Q: What does rVV10 give for hexagonal TiW2S6 (space group P-6m2)?
A: The near-Fermi-level density of states (DOS, window half-width ≈ 0.2 eV) is 0.214 states/eV per atom.

Q: What does r2SCAN+rVV10 give for monoclinic ReSnS4 (space group C2/m) (at 6 GPa)?
A: The near-Fermi-level density of states (DOS, window half-width ≈ 0.2 eV) is 0.531 states/eV per atom.